Calculated properties

Crystal, Space group, System, Method, Result
beta-HfNBr, #166, at 300 K, r²SCAN+rVV10, κ_ph 14 W/(m·K); phonon thermal conductivity of the isotopically pure crystal 14 W/(m·K); lattice thermal conductivity κ_L for 100 nm grains 9.2 W/(m·K); lattice contribution to the thermal diffusivity 7.5 mm²/s; isochoric heat capacity per unit volume 1.87 MJ/(m³ K); mode-heat-capacity-weighted average anharmonic linewidth as a percentage of frequency 0.60
3R-MoS2, R3m, -, HSE06 + SOC, intrinsic conductivity per unit relaxation time (σ/τ) at T = 900 K 0.0019 ×10¹⁸ per Ω m s
In(SeO3)Cl, Pbca, -, r²SCAN+rVV10, average on-site IFC (In) 228 N/m; average on-site IFC (Se) 531 N/m; average on-site IFC (Cl) 80 N/m; average on-site IFC (O) 231 N/m
Na₃WO₄Cl, #129, -, r2SCAN meta-GGA, rms vibrational amplitude of chlorine in the c direction at 298 K 0.099 Å; rms displacement of Cl perpendicular to c at 298 K 0.131 Å